Calculated properties

We ran PBEsol on r2SCAN+rVV10 geometries on a (110) slab in vacuum with 10 cation layers cleaved from bulk rock-salt AlN (space group Fm-3m) (2×2 cell, with 5 H2O taken up on each face per 46 Å² cell) (remark: not checked against measurements) and found that its energy relative to the bulk wurtzite (P63mc) phase and free H2O at 0 K is -144.0 meV per cation and its energy of the crystal that it was cut from relative to the bulk wurtzite (P63mc) phase is 207.2 meV per cation.